Calculated properties

[r2SCAN] Sc3ZrN (scandium zirconium nitride) (P-3m1, #164) (remark: the magnetic order is undecided): magnetization M = 0.27 μB per atom
[r²SCAN+rVV10] In3Te4Br (Cc): magnetization M = 0.00 μB per atom
[LAK] Zn3Si7P6 (I-43m, #217): magnetization M = 0.00 μB per atom
[r2SCAN] Fe2OsAl (P42/mmc): magnetization M = 1.48 μB per atom
[vdW-DF-cx] ZrOSe (P4/nmm, #129): magnetization M = 0.00 μB per atom
[r2SCAN] GeTaN3 (R-3, #148): magnetization M = 0.00 μB per atom
[r2SCAN] MgF2 (magnesium fluoride) (Cmce, #64): magnetization M = 0.00 μB per atom
[r2SCAN] La2O3 (lanthanum oxide) (Pbcn, #60): magnetization M = 0.00 μB per atom